DFT results

Task: estimate the rev-vdW-DF2 result for OH on a (2×2)-O overlayer at fcc hollows on Ir(111), θ_O = 1/4 ML (0.98 intact molecules per nm²) (remark: not checked against measurements).
Answer: adsorption energy, negative when adsorption is favourable -2.91 eV

Q: What does hybrid DFT (HSE06) give for a complex of Mo-site vanadium and a neighboring hydrogen adatom in freestanding single-layer 2H-MoTe2 (remark: the same atoms are lower as another defect; a hybrid suits the metal reservoir poorly; a lower bound, as the guest's own compounds aren't counted; not checked against measurements)?
A: The formation energy E_f (q = 0, Mo-rich, μ_V from bcc V, μ_H from H2 gas) is 0.60 eV and the formation energy E_f (q = 0, Te-rich, μ_V from bcc V, μ_H from H2 gas) is -0.40 eV.

Q: What does PBEsol + Landauer transport give for Si at the (11-23)[1-100] symmetric tilt grain boundary in hcp Ru (substituting for Ru, 1.21 solute atoms per nm²) (remark: the same calculation in r2SCAN missed its lab check on pure metals' clean boundaries; may not be converged)?
A: The solute-induced increase in specific grain boundary resistance is 0.022 fΩ m², the resistance–area product (RA) is 0.670 fΩ m², the mean electron reflection probability is 53.7 % and the area-normalized Landauer conductance is 0.8011 ×10¹⁵ S/m².

Task: estimate the DFT (PBEsol) result for the band of the bend of GeH bonded to Ge and two Si (the higher in wavenumber of 2 such; one mode per cell) at the reacting site after the step H2O(g) → OH* + H* (at the two atoms of one dimer (bare Ge and bare Ge)) on otherwise H-terminated Si(001)-2×1 (slab model with a cell area of 2.4 nm²) (remark: not checked against measurements; the product may have lower forms; rough, from few k-points).
Answer: sum of the two in-plane components of the infrared intensity per cell 400 km/mol

Q: What does a mean-field microkinetic model on RPBE//rev-vdW-DF2 (worse than guessing on published processes) give for thermal atomic layer deposition of rhodium on Rh(111) from alternating pulses of Rh(EtCp)(cod) and N2O (doses: 10 Pa for 2 s then 100 Pa for 10 s, with 5 s purges, cod: 1,5-cyclooctadiene) (remark: this model missed its lab check; the model has no sink for the precursor's carbon, so any that stays limits growth; no growth of Rh; that may be false, as this functional puts deposition too far uphill)?
A: The net areal density of Rh atoms added per cycle at 100 °C is 0.00 atoms/nm², the net areal density of Rh atoms added per cycle at 200 °C is 0.00 atoms/nm², the net areal density of Rh atoms added per cycle at 300 °C is 0.00 atoms/nm² and the net areal density of Rh atoms added per cycle at 400 °C is 0.00 atoms/nm².

Q: What does r2SCAN+rVV10 give for a C atom (in C2H7N, which has no bond to the surface; bonded to 3 H and N; one of 2 alike) of reacted Hf(NMe2)4 (split into C6H18HfN3 (on Hf and O) and C2H7N (with H from the slab, with no bond to the surface)) on OH-terminated m-HfO2(-111) (terminal OH: 2.3 nm⁻², bridging OH: 2.3 nm⁻²) (adsorption density 0.76 nm⁻²) (remark: other products may be lower)?
A: The minimum C–H bond length is 1.09 Å, the longest C–H bond length is 1.10 Å, the bond distance R(C–N) is 1.45 Å and the height above the topmost non-hydrogen atom of the adsorbate-free surface is 2.0 Å.

Task: estimate the HSE06 (relaxed in HSE06) result for single hydrogen atom at an oxygen vacancy site in amorphous In-Ga-Zn oxide, cation ratio In:Ga:Zn = 10:1:1 (average over sites) (remark: a learned potential made the glass; not checked against measurements).
Answer: energy of reaction per H for incorporation of H from H2 gas into the vacancy, q = 0 before and +1 after filling, EF at CBM (negative = exothermic) -0.52 eV and energy of reaction per H for incorporation of H from H2 gas into the vacancy, q = +2 before and +1 after filling, EF at CBM (negative = exothermic) -0.06 eV

Task: estimate the LAK on r2SCAN geometries result for an O atom (bonded to 2 In and 2 Zn at 1.90 to 2.21 Å) in amorphous InZnO_x (In/Zn = 1/1) (defect-free, melt-quenched sample 4) (remark: such values missed their lab check; a learned potential made the glass).
Answer: ¹⁷O quadrupole coupling constant (C_Q) -0.83 MHz

Task: estimate the r2SCAN-D4/SMD//B3LYP-D4 result for the aqueous cleavage of the Ge-F bond of [GeF5-F]²⁻ by acid hydrolysis with H3O⁺ (3 further explicit waters, etchant at 1 mol/L, an alternative to the lowest path found, dissociative path) (remark: this method missed its lab check; the vibrations don't confirm a saddle).
Answer: effective activation Gibbs energy at 25 °C (maximum rise above the lowest preceding minimum, reactants included) 74.3 kJ mol⁻¹

Q: What does HSE06 on r2SCAN+rVV10 geometries give for ZrO2 in the tetragonal P42/nmc structure with Ni replacing 9.38% of the cations, charge-balanced by vacancies on 4.69% of the O sites (cell and ions relaxed to zero stress, single Zr29Ni3O61 SQS cell) (remark: the same calculation in r2SCAN+rVV10 missed its lab check)?
A: The energy above the polar orthorhombic phase (Pca2_1) is -32.2 meV per formula unit.

Q: What does B2GP-PLYP-D3(BJ)//ωB97X-D3(BJ) give for the gas-phase dissociation Ru(Me-amd) → Ru + Me-amd (Me-amd: N,N'-dimethylacetamidinato) (remark: not checked against measurements; a ground state's spin is unsure; an atom's spin-orbit lowering may be too small)?
A: The bond cleavage energy at 0 K is 2.97 eV.

Task: estimate the transition-state theory on r2SCAN+rVV10 result for tetrakis(dimethylamido)hafnium adsorbed on a full inhibitor layer of acetylacetone (enol) (bound by Hacac → C5H7O2* + ½ H2; 3.3 per nm²) on Mo (110), bare (1.54 nm² periodic slab model) (remark: not checked against measurements; with estimated vibrations).
Answer: Arrhenius parameter Ea of molecular desorption at 250 °C 0.65 eV, log10 of the pre-exponential factor for molecular desorption in s⁻¹ at 250 °C 19.1, log10 of the rate coefficient for molecular desorption in s⁻¹ at 150 °C 11.3 and log10 of the rate coefficient for molecular desorption in s⁻¹ at 250 °C 12.8

Task: estimate the DD-r2SCAN result for interstitial N in α-quartz SiO2 (P3221) (net spin 1 μB at charge 0 and 0 μB at charge -1).
Answer: (-1/0) acceptor level above the valence band 6.79 eV and (-1/0) acceptor level below the conduction band 3.79 eV

Q: What does r2SCAN+rVV10 give for clean c-TaN(100) substrate, distorted, after CO adsorption (coverage 0.65 per nm², reacted: CNO (with N from the surface, on Ta)) (remark: this method missed its lab check; the thin slab distorts; the surface is metastable, as it has a lower form; other products may be lower)?
A: The reactive adsorption energy from the gas (negative if exothermic) is -2.72 eV.

Q: What does DFT (LDA) give for Ca/Si co-substituted AlN in the layered hexagonal phase, kept flat, with cation-site fractions of 12.5% and 12.5%, respectively (cell and ions relaxed to zero stress, single Al36Ca6Si6N48 SQS cell) (remark: the same calculation in HSE06 missed its lab check)?
A: The computed bandgap (counting any defect levels) is 2.30 eV.

Q: What does DFT (r2SCAN) give for an O atom (bonded to 2 In and 1 Zn; 2.87 Å from the defect) at interstitial H (charge -1; as H on metal; nearest metals Zn at 1.7 Å, Ga at 1.9 Å, Zn at 2.6 Å, Ga at 2.9 Å and In at 3.0 Å) in amorphous In-Ga-Zn oxide (In:Ga:Zn = 1:2:1) (remark: such values missed their lab check; a learned potential made the glass; usually not the lowest form at this charge; includes a lasting rearrangement of the glass)?
A: The ¹⁷O quadrupole coupling constant (C_Q) is 5.52 MHz and the η (EFG) is 0.45.

Task: estimate the r2SCAN+rVV10 result for aniline adsorbed on 4H-SiC(0001), with one H on each top Si atom (1.02 intact molecules per nm²).
Answer: deformation energy of the surface 0.00 eV, distortion energy of the adsorbate, E_dist,ads 0.00 eV, interaction term of the adsorption energy, with adsorbate and surface in their deformed geometries -0.46 eV and change in nonlocal dispersion energy on adsorption -0.33 eV

Q: What does RPBE//r2SCAN+rVV10 give for the reaction SiH2Cl2(g) + H* → SiH2Cl* + HCl(g) (exchange with a surface group; the two bonds swap partners) at a surface Ge atom on Ge(111) surface with H termination (1.25 nm² simulation cell) (remark: not checked against measurements)?
A: The adsorption energy before reaction (negative if bound) is 0.20 eV, the reaction energy from separated reactants to separated products is 0.74 eV, the reaction energy ΔE, separated reactants → adsorbed products (before desorption) is 0.77 eV and the energy needed to release the adsorbed product into the gas phase is -0.03 eV.

Task: estimate the PBE0-D3(BJ)//ωB97X-D3(BJ) result for electron-impact dissociative attachment of NbO2(OH) gas forming NbO(OH) and O⁻ (remark: not checked against measurements).
Answer: thermodynamic threshold (T = 0 K) 5.21 eV

Task: estimate the scalar-relativistic r2SCAN result for a free pair of neutral zinc and gallium atoms (pair energy minus the sum of the isolated-atom energies, lowest state found) (remark: not checked against measurements).
Answer: two-body interaction energy at 0.6 Å separation 807.4 eV, two-body interaction energy at 0.7 Å separation 468.6 eV, two-body interaction energy at 0.8 Å separation 281.0 eV, two-body interaction energy at 0.9 Å separation 170.4 eV, two-body interaction energy at 1 Å separation 101.2 eV and two-body interaction energy at 1.1 Å separation 61.64 eV

Q: What does harmonic transition-state theory on rev-vdW-DF2 give for ring opening of adsorbed cyclo[CCCHCHCH] to adsorbed CCHCHCHC on the mixed Al/Rh-terminated RhAl(110) surface (remark: this method missed its lab check on barriers)?
A: The log10 of the rate constant of the forward reaction in s⁻¹ at 200 °C is 4.0, the log10 of the rate constant of the forward reaction in s⁻¹ at 300 °C is 5.6, the log10 of the rate constant of the forward reaction in s⁻¹ at 400 °C is 6.7 and the log₁₀ of the backward rate constant kb (s⁻¹) at 300 °C is 7.9.

Task: estimate the LAK result for SrHg2 (#74) (structure optimized with r2SCAN, axes chosen so that c > b > a).
Answer: product of bulk resistivity and electron mean free path for current along a, with constant mean free path 18.4 ×10⁻¹⁶ Ω m², resistivity–mean free path product for transport along b, constant-λ approximation 17.8 ×10⁻¹⁶ Ω m², c-axis ρ₀λ figure of merit in the constant-mean-free-path approximation 19.6 ×10⁻¹⁶ Ω m² and ρ×λ figure of merit (constant mean free path, from the isotropic average of the conductivity tensor) 18.6 ×10⁻¹⁶ Ω m²

Q: What does r2SCAN with semicore states give for an O atom (bonded to 1 In, 1 Ga and 2 Zn at 1.89 to 2.15 Å) in a-InGaZnO4 obtained at a quenching rate of 270 K ps⁻¹ (defect-free, melt-quenched sample 7) (remark: such values missed their lab check; a learned potential made the glass)?
A: The ¹⁷O quadrupole coupling constant (C_Q) is -3.37 MHz.

Q: What does r2SCAN+rVV10 give for the reaction [C4H7O]* + Hf(MeCp)2Me(OMe) → Me* + [C4H7O]Hf(MeCp)2(OMe)* (Hf(MeCp)2Me(OMe) = methoxo(methyl)bis(methylcyclopentadienyl)hafnium) at a full inhibitor layer of butanal (bound by butanal → C4H7O* + ½ H2; 4.0 per nm²) on W (110), bare (1.48 nm² periodic slab model) (remark: not checked against measurements; from a constrained structure, not a true saddle)?
A: The ETS relative to the separated reactants is 1.71 eV and the barrier height measured from the adsorbed state is 2.49 eV.